- wurtzite Zn0.67Mg0.33O doped with Ti (2.08% of cation sites), charge-compensated by cation vacancies (2.08% of cation sites), stress-free, Zn30Mg16TiO48 SQS supercell, one configuration: HSE06 hybrid DFT (remark: the same calculation in r2SCAN+rVV10 missed its lab check) optical permittivity perpendicular to c 3.31, optical permittivity along c 3.37
- Mg-Si co-doped wurtzite AlN with 16.7% Mg and 16.7% Si on the cation sites, stress-free, Al32Mg8Si8N48 SQS supercell, one configuration: DFT (PBEsol) (remark: the same calculation in r2SCAN+rVV10 missed its lab check) optical permittivity perpendicular to c 4.60, optical permittivity along c 4.83
- wurtzite GaN with Ca on 4.17% of the cation sites and Nb on 2.08% of the cation sites, stress-free, one quasi-random Ga45Ca2NbN48 cell: DFT (PBEsol) (remark: the same calculation in r2SCAN+rVV10 missed its lab check) optical permittivity perpendicular to c 6.04, optical permittivity along c 6.26
- Be-Sn co-doped wurtzite AlN with 4.17% Be and 4.17% Sn on the cation sites, stress-free, Al44Be2Sn2N48 SQS supercell, one configuration: DFT-LDA (remark: the same calculation in r2SCAN+rVV10 missed its lab check) optical permittivity perpendicular to c 4.59, optical permittivity along c 4.83
- wurtzite AlN with Zr on 18.8% of the cation sites and compensating vacancies on 6.25% of the cation sites, stress-free, one quasi-random Al36Zr9N48 cell: r2SCAN+rVV10 (remark: this method missed its lab check) optical permittivity perpendicular to c 4.97, optical permittivity along c 5.20
- Zn-Ge co-doped wurtzite AlN with 16.7% Zn and 16.7% Ge on the cation sites, stress-free, Al32Zn8Ge8N48 SQS supercell, one configuration: r2SCAN meta-GGA (remark: the same calculation in r2SCAN+rVV10 missed its lab check) optical permittivity perpendicular to c 4.67, optical permittivity along c 4.86
- Al0.75Sc0.25N (wurtzite), O content 6.25% of anion sites, compensating cation vacancies 2.08% of cation sites, (0001) film, equibiaxial strain -1%, one SQS realization, cell contents Al35Sc12N45O3: DFT-LDA (remark: the same calculation in r2SCAN+rVV10 missed its lab check) optical permittivity perpendicular to c 4.99, optical permittivity along c 5.18
- wurtzite Al0.75Sc0.25N with Ga on 16.7% of the cation sites, (0001) film at +3% biaxial strain, one quasi-random Al28Sc12Ga8N48 cell: DFT-LDA (remark: the same calculation in r2SCAN+rVV10 missed its lab check) optical permittivity perpendicular to c 5.43, optical permittivity along c 5.71
- wurtzite-type AlN with gallium substituted on 8.33% of the cation sites, stress-free, Al44Ga4N48 SQS supercell, one configuration: DFT (PBEsol) (remark: the same calculation in r2SCAN+rVV10 missed its lab check) optical permittivity perpendicular to c 4.63, optical permittivity along c 4.86
- Sr-Ge co-doped wurtzite GaN with 8.33% Sr and 8.33% Ge on the cation sites, stress-free, Ga40Sr4Ge4N48 SQS supercell, one configuration: r2SCAN+rVV10 (remark: this method missed its lab check) optical permittivity perpendicular to c 5.67, optical permittivity along c 5.83
- wurtzite GaN with Zn on 16.7% of the cation sites and Sn on 16.7% of the cation sites, stress-free, one quasi-random Ga32Zn8Sn8N48 cell: r2SCAN meta-GGA (remark: the same calculation in r2SCAN+rVV10 missed its lab check) optical permittivity perpendicular to c 6.22, optical permittivity along c 6.43
- wurtzite-type Al0.83Sc0.17N with lanthanum substituted on 8.33% of the cation sites, stress-free, Al36Sc8La4N48 SQS supercell, one configuration: DFT-LDA (remark: the same calculation in r2SCAN+rVV10 missed its lab check) optical permittivity perpendicular to c 5.52, optical permittivity along c 5.69
- wurtzite-type AlN with yttrium substituted on 25% of the cation sites, stress-free, Al36Y12N48 SQS supercell, one configuration: DFT (PBEsol) (remark: the same calculation in r2SCAN+rVV10 missed its lab check) optical permittivity perpendicular to c 5.42, optical permittivity along c 5.54
- wurtzite-type Ga0.75Sc0.25N with lutetium substituted on 16.7% of the cation sites, stress-free, Ga28Sc12Lu8N48 SQS supercell, one configuration: DFT-LDA (remark: the same calculation in r2SCAN+rVV10 missed its lab check) optical permittivity perpendicular to c 6.31, optical permittivity along c 6.52
- wurtzite AlN with In on 16.7% of the cation sites, (0001) film at +2% biaxial strain, one quasi-random Al40In8N48 cell: r2SCAN+rVV10 (remark: this method missed its lab check) optical permittivity perpendicular to c 4.66, optical permittivity along c 4.81
- layer-ordered wurtzite AlN with B on 16.7% of cation sites, all in every second (0001) cation layer, unstrained Al40B8N48 supercell: r2SCAN+rVV10 (remark: this method missed its lab check) optical permittivity perpendicular to c 4.36, optical permittivity along c 4.48
- wurtzite GaN with Ca on 8.33% of the cation sites and Hf on 8.33% of the cation sites, (0001) film at -2% biaxial strain, one quasi-random Ga40Ca4Hf4N48 cell: DFT (PBEsol) (remark: the same calculation in r2SCAN+rVV10 missed its lab check) optical permittivity perpendicular to c 6.04, optical permittivity along c 6.36
- wurtzite GaN with Sc on 16.7% of the cation sites, with the dopants filling whole columns along c, stress-free, Ga40Sc8N48 cell: r2SCAN+rVV10 (remark: this method missed its lab check) optical permittivity perpendicular to c 5.59, optical permittivity along c 5.70
- wurtzite ZnO with Mg on 25% of the cation sites, stress-free, one quasi-random Zn36Mg12O48 cell: r2SCAN+rVV10 (remark: this method missed its lab check) optical permittivity perpendicular to c 3.80, optical permittivity along c 3.88
- Mg-Sn co-doped wurtzite AlN with 12.5% Mg and 12.5% Sn on the cation sites, stress-free, Al36Mg6Sn6N48 SQS supercell, one configuration: DFT (PBEsol) (remark: the same calculation in r2SCAN+rVV10 missed its lab check) optical permittivity perpendicular to c 5.01, optical permittivity along c 5.33
- Li-Sc co-doped wurtzite ZnO with 4.17% Li and 4.17% Sc on the cation sites, stress-free, Zn44Li2Sc2O48 SQS supercell, one configuration: r2SCAN meta-GGA (remark: the same calculation in r2SCAN+rVV10 missed its lab check) optical permittivity perpendicular to c 4.16, optical permittivity along c 4.23
- wurtzite Al0.83Sc0.17N with La on 16.7% of the cation sites, stress-free, one quasi-random Al32Sc8La8N48 cell: r2SCAN+rVV10 (remark: this method missed its lab check) optical permittivity perpendicular to c 5.56, optical permittivity along c 5.62
- wurtzite Al0.67Sc0.33N with Si on 12.5% of the cation sites and compensating vacancies on 4.17% of the cation sites, stress-free, one quasi-random Al24Sc16Si6N48 cell: r2SCAN+rVV10 (remark: this method missed its lab check) optical permittivity perpendicular to c 5.02, optical permittivity along c 5.20
- Li-Ta co-doped wurtzite GaN with 12.5% Li and 12.5% Ta on the cation sites, stress-free, Ga36Li6Ta6N48 SQS supercell, one configuration: DFT-LDA (remark: the same calculation in r2SCAN+rVV10 missed its lab check; the gap is narrow, which makes responses unsure) optical permittivity perpendicular to c 6.58, optical permittivity along c 7.11
- Mg-Zr co-doped wurtzite GaN with 16.7% Mg and 16.7% Zr on the cation sites, stress-free, Ga32Mg8Zr8N48 SQS supercell, one configuration: r2SCAN meta-GGA (remark: the same calculation in r2SCAN+rVV10 missed its lab check) optical permittivity perpendicular to c 5.72, optical permittivity along c 5.89
- wurtzite AlN with Lu on 33.3% of the cation sites, (0001) film at 0% biaxial strain, one quasi-random Al32Lu16N48 cell: r2SCAN+rVV10 (remark: this method missed its lab check) optical permittivity perpendicular to c 5.02, optical permittivity along c 5.19
- wurtzite ZnO with Li on 8.33% of the cation sites and compensating vacancies on 4.17% of the O sites, stress-free, one quasi-random Zn44Li4O46 cell: DFT-LDA (remark: the same calculation in r2SCAN+rVV10 missed its lab check) optical permittivity perpendicular to c 4.76, optical permittivity along c 4.97
- wurtzite AlN with In on 12.5% of the cation sites and Y on 12.5% of the cation sites, stress-free, one quasi-random Al36In6Y6N48 cell: HSE06 hybrid DFT (remark: the same calculation in r2SCAN+rVV10 missed its lab check) optical permittivity perpendicular to c 4.70, optical permittivity along c 4.87
- wurtzite-type Al0.75Sc0.25N with boron substituted on 8.33% of the cation sites, (0001) film, equibiaxial strain -1%, one SQS realization, cell contents Al32Sc12B4N48: r2SCAN meta-GGA (remark: the same calculation in r2SCAN+rVV10 missed its lab check) optical permittivity perpendicular to c 4.86, optical permittivity along c 5.06
- wurtzite AlN with Zn on 8.33% of the cation sites and Ge on 8.33% of the cation sites, stress-free, one quasi-random Al40Zn4Ge4N48 cell: HSE06 hybrid DFT (remark: the same calculation in r2SCAN+rVV10 missed its lab check) optical permittivity perpendicular to c 4.32, optical permittivity along c 4.52
- wurtzite-type AlN doped with titanium on 8.33% of the cation sites and carbon on 8.33% of the anion sites, stress-free, Al44Ti4C4N44 SQS supercell, one configuration: DFT (PBEsol) (remark: the same calculation in r2SCAN+rVV10 missed its lab check) optical permittivity perpendicular to c 5.11, optical permittivity along c 5.50
- wurtzite AlN with La on 8.33% of the cation sites, (0001) film at -2% biaxial strain, one quasi-random Al44La4N48 cell: r2SCAN+rVV10 (remark: this method missed its lab check) optical permittivity perpendicular to c 4.65, optical permittivity along c 4.85